DFT (LDA) gives Al3B5N8 (space group Pmm2) a calculated energy gap of 2.6 eV.

DFT-PBEsol predicts that Sc5Y2N7 (space group C2/m) has a calculated energy gap of 0.0 eV.

HSE06@PBE predicts that Sb2STe2 (space group R3m) (+2.25% biaxial strain in the (0001) plane) has a calculated energy gap of 0.4 eV.

GW (G₀W₀@PBE) predicts that ordered Sn0.5Ge0.5S (space group Pmn2_1) has a calculated energy gap of 1.0 eV.

GW (G₀W₀@PBE) predicts that ordered Hf0.5Zr0.5S1.5Se0.5 (space group P3m1) (+2% uniaxial strain along [0001]) has a calculated energy gap of 1.1 eV.

DFT-PBEsol predicts that HfTaN2 (space group P4/mmm) (on the lattice of HfWN2) has a calculated energy gap of 0.0 eV.

As measured, unstrained MgSe (zincblende, F-43m) has a band gap of 4.0 eV. GW (G₀W₀@PBE) gives wurtzite magnesium selenide (space group P6_3mc) (+1.8% shear strain between [0001] and [11-20]) a calculated energy gap of 4.1 eV.

PBE+D3(BJ) gives tungsten zirconium sulfide (WZrS4) (space group P-6m2) (-1.5% biaxial strain in the (0001) plane) a calculated energy gap of 0.0 eV.